{"formula": "Co3 Fe1 Sc2", "sg": "R3̄m, No. 166", "xc": "DFT-PBE", "magnetic moment per atom [Bohr magnetons per atom]": 0.75}
{"formula": "Mn3 Na1 O6", "sg": "Cmcm, No. 63", "xc": "r2SCAN+U", "magnetic moment per atom [Bohr magnetons per atom]": 0.00}
{"formula": "ThOs2Si2", "sg": "I4/mmm", "xc": "r2SCAN+rVV10", "magnetic moment per atom [Bohr magnetons per atom]": 0.00}
{"formula": "ordered W₀.₅Mo₀.₅Re", "sg": "P4/mmm, No. 123", "xc": "DFT-PBE", "magnetic moment per atom [Bohr magnetons per atom]": 0.00}
{"formula": "Mo2CF2", "sg": "P-3m1", "xc": "r2SCAN+rVV10", "magnetic moment per atom [Bohr magnetons per atom]": 0.00}
{"formula": "LiMn2Te2I", "sg": "Cmc21", "xc": "DFT-r2SCAN", "magnetic moment per atom [Bohr magnetons per atom]": 0.00}
{"formula": "O1 Ra1 Te2 Ti2", "sg": "P4/mmm, No. 123", "xc": "DFT-r2SCAN", "magnetic moment per atom [Bohr magnetons per atom]": 0.00}
{"formula": "LaRe3CoB4", "sg": "P-1", "xc": "DFT-r2SCAN", "magnetic moment per atom [Bohr magnetons per atom]": 0.00}
{"formula": "Cl6 Cr1 Cs2 Tl1", "sg": "Fm3̄m, No. 225", "xc": "r2SCAN+U+rVV10", "magnetic moment per atom [Bohr magnetons per atom]": 0.00}
{"formula": "Au1 F5 Ni1", "sg": "P4/mmm, No. 123", "xc": "r2SCAN+U", "magnetic moment per atom [Bohr magnetons per atom]": 0.00}
{"formula": "Ra2YBiO6", "sg": "Fm-3m", "xc": "r2SCANh", "magnetic moment per atom [Bohr magnetons per atom]": 0.00}
{"formula": "As1 Cl9", "sg": "P1̄, No. 2", "xc": "r2SCAN+D4", "magnetic moment per atom [Bohr magnetons per atom]": 0.00}
{"formula": "Er2 In1 Pd2", "sg": "P4/mbm, No. 127", "xc": "DFT-PBE", "remark": "4f moments left out", "magnetic moment per atom [Bohr magnetons per atom]": 0.00}
{"formula": "Al1 Lu1 Pd1", "sg": "P6̄2m, No. 189", "xc": "DFT-PBEsol", "magnetic moment per atom [Bohr magnetons per atom]": 0.00}
{"formula": "C2NCl3", "sg": "P21/m", "xc": "r2SCAN+D4", "magnetic moment per atom [Bohr magnetons per atom]": 0.00}
{"formula": "GdNb2Mo2H5", "sg": "I4/mmm", "xc": "DFT-r2SCAN", "magnetic moment per atom [Bohr magnetons per atom]": 0.73}
{"formula": "Cl3 K1 Ti1", "sg": "Pnma, No. 62", "xc": "r2SCAN+rVV10", "magnetic moment per atom [Bohr magnetons per atom]": 0.00}
{"formula": "KCuGaO3", "sg": "C2/c", "xc": "DFT-r2SCAN", "magnetic moment per atom [Bohr magnetons per atom]": 0.00}
{"formula": "Bi3 Mn1 Rh1", "sg": "Cmmm, No. 65", "xc": "r2SCAN+rVV10", "magnetic moment per atom [Bohr magnetons per atom]": 0.00}
{"formula": "F3 Y1", "sg": "P31c, No. 159", "xc": "r2SCAN0", "magnetic moment per atom [Bohr magnetons per atom]": 0.00}
{"formula": "As2 Be1 Fe1 Rb1", "sg": "Pmmn, No. 59", "xc": "r2SCAN+rVV10", "magnetic moment per atom [Bohr magnetons per atom]": 0.00}
{"formula": "Cs1 Mn1 O3 Tl1", "sg": "P2₁/m, No. 11", "xc": "r2SCAN+U", "magnetic moment per atom [Bohr magnetons per atom]": 0.00}
{"formula": "La1 Li1 Te2", "sg": "I4₁/amd, No. 141", "xc": "r2SCAN+rVV10", "magnetic moment per atom [Bohr magnetons per atom]": 0.00}
{"formula": "Ag1 Lu1 Pb1", "sg": "P6̄2m, No. 189", "xc": "DFT-r2SCAN", "magnetic moment per atom [Bohr magnetons per atom]": 0.00}
{"formula": "dolomite-type BaTi(BO₃)₂", "sg": "R3̄, No. 148", "xc": "r2SCAN+U", "magnetic moment per atom [Bohr magnetons per atom]": 0.00}
{"formula": "Ba1 C2", "sg": "C2/c, No. 15", "xc": "r2SCAN+rVV10", "magnetic moment per atom [Bohr magnetons per atom]": 0.00}
{"formula": "Lu2 O3", "sg": "Pmma, No. 51", "xc": "DFT-PBE", "magnetic moment per atom [Bohr magnetons per atom]": 0.00}
{"formula": "La1 O6 Pb2 Sb1", "sg": "R3, No. 146", "xc": "DFT-HSE06", "magnetic moment per atom [Bohr magnetons per atom]": 0.00}
{"formula": "B2 Co1 F2 O3", "sg": "R3, No. 146", "xc": "r2SCAN+U+rVV10", "magnetic moment per atom [Bohr magnetons per atom]": 0.00}
{"formula": "F8 Li1 Na1 U1", "sg": "I4̄, No. 82", "xc": "r2SCAN+U", "magnetic moment per atom [Bohr magnetons per atom]": 0.00}
{"formula": "Be3 Mn2 Si1", "sg": "R3̄m, No. 166", "xc": "DFT-r2SCAN", "magnetic moment per atom [Bohr magnetons per atom]": 0.84}
{"formula": "ScH2(BH4)", "sg": "Ibam", "xc": "r2SCAN+D4", "magnetic moment per atom [Bohr magnetons per atom]": 0.00}